First-principles data

crystal; space group; system; method; remark; work function [eV]
hexagonal Hf4ZnAlN2; P-6m2, hexagonal; (11-20) face, 8.0 Å thick layer; GGA-PBEsol; -; 3.27
Au2GeBi2; P-1; (010) surface, 12.0 Å film; GGA-PBEsol; -; 4.12
tetragonal Ta3Mo2Fe; P4/mmm, tetragonal; (101) face, 9.0 Å thick layer; r²SCAN; -; 3.67
TiRhCoSn; F-43m; (110) surface, 4.4 Å film; r²SCAN; "not the ground state; doubtful"; 4.42
tetragonal HfZrNb2Sn2; I4mm, tetragonal; (100) face, 8.0 Å thick layer; SOGGA; -; 4.20
rhombohedral AuBi2Sb; R-3m, rhombohedral; (11-20) face, 10.7 Å thick layer; r2SCAN+SOC; -; 4.31
tetragonal MgZrSb; I4/mmm, tetragonal; (001) face, 14.7 Å thick layer; r²SCAN; -; 3.49
hexagonal SrAuAs; P-6m2, hexagonal; (11-20) face, 6.6 Å thick layer; GGA-PBEsol; -; 3.62
MnS2; -; iron incorporated on the manganese sublattice in a sheet, dopant: Fe, 25%; r2SCAN+rVV10; -; 5.92
monoclinic Zr6C3O2; C2/m, monoclinic; (110) face, 14.1 Å thick layer; BEEF-vdW; -; 3.49
hexagonal TaCo; P63/mmc, hexagonal; (10-10) face, 12.9 Å thick layer; mBEEF; -; 4.45
tetragonal TiRh4Al5; P4/mmm, tetragonal; (110) face, 4.2 Å thick layer; r²SCAN; -; 4.63
CoPtSe4; -; neutral missing cobalt atom in a sheet, 36 atoms per supercell; N12; -; 4.99
tetragonal TaNb9; P4/mmm, tetragonal; (110) face, 9.2 Å thick layer; HSE; -; 4.76
RuI3; -; platinum incorporated on the ruthenium sublattice in a sheet, 1/8 substitution; r²SCAN; -; 5.42
tetragonal TiRu2Ni3Al4; P4mm, tetragonal; (110) face, 8.4 Å thick layer; r²SCAN; -; 4.65